Calculated properties

| Compound | Space group | Method | Static dielectric constant | experiment |
|---|---|---|---|---|
| thallium monochloride | Fm-3m, No. 225 | GGA-PBE | 24 | TlCl (Pm-3m): static permittivity 32.6 (290 K) |